Q: What does PBE give for CuPt in P4/mmm (remark: doubtful)?
A: The density of electronic states g(E) within roughly 0.4 eV on either side of the Fermi level is 0.759 states/eV per atom.

Task: estimate the LDA result for a neutral Al vacancy defect (v_Al) (site 2 of 2) in Al2GaInN4 in Pm (32-atom cell, chemical potentials of the pure elements) (remark: doubtful: it includes the strain energy of another functional's geometry).
Answer: E_form 9.3 eV

Task: estimate the MACE-MPA-0 (machine-learned potential) result for Al4As3P in P-43m.
Answer: aggregate compressional wave velocity VP 6.472 km s⁻¹, S-wave velocity of the polycrystalline material 3.390 km s⁻¹ and θD from elastic constants 399.0 K

Task: estimate the WC result for Cu substituting for Cr (Cu_Cr) in CrPTi in P-62m (site fraction 1/9).
Answer: density of electronic states g(E) within roughly 0.4 eV on either side of the Fermi level 0.585 states/eV per atom

Task: estimate the rigid-ion Morse (force field) result for O7Sc2SiTi(010) surface in Cm (4.4 Å thick).
Answer: surface energy 1.6 J/m²

Task: estimate the PBEsol result for Cu substituting for Cd (Cu_Cd) in CdS3Zn2 in P3m1 (site fraction 1/4).
Answer: substitutional energy 1.0 eV

Q: What does PET-OMat-S (machine-learned potential) give for a 2D form of SSeW in P-3m1 (thickness of 2 layers) (remark: doubtful: it includes the strain energy of another functional's geometry)?
A: The cleaving energy is -0.2 J/m².

Task: estimate the PBE result for CGeSi2(11-20) surface in P3m1 (6.8 Å thick).
Answer: EA 4.4 eV

Task: estimate the r²SCAN0 result for As2In6P3Sb in P31m.
Answer: computed width of the largest electronic gap close to EF 1.716 eV and computed ε(lowest unoccupied) − ε(highest occupied) 1.716 eV

Task: estimate the r2SCAN result for the (010) surface of LiCoF4 in P21/c (9.6 Å film) (remark: not the ground state).
Answer: surface energy 0.6 J/m²

Task: estimate the PBEsol result for BiLu2P(11-20) surface in R-3m (4.0 Å thick).
Answer: ⟨dNN⟩ 2.692 Å, slab thickness between the outermost nuclei 3.150 Å and minimum interatomic distance 2.590 Å

Q: What does PBE+D3(BJ) give for a sheet of Hf3S2Se2Te2 in C2/m (1 layer)?
A: The cleaving energy is 0.4 J/m².